Computed values

Cs4BiMgCl3 (P4/nmm) was studied in HSE06, where its calculated E_g^dir equals 1.15 eV.
SrIn2S4 (Fddd) was studied in HSE06, where its calculated E_g^dir equals 3.22 eV.